DFT results

substitutional silicon defect (Si_C) near the SiO2-on-SiC interface (4H polytype, (1-100) plane), interface 1, 0.7 Å deep in SiC (4H polytype), site with Si coordination number 4 by HSE06 (remark: one site in one model; one charge is only metastable; includes a wider rearrangement of the stack; this method missed its lab check) → vertical +4 → +3 trap level referenced to the VBM of 4H-SiC 0.41 eV, E_relax after vertical transition (+4 → +3) 0.79 eV, ΔQ = (Σ mi ΔR_i²)^½ between charge states +4 and +3 2.3 amu^½ Å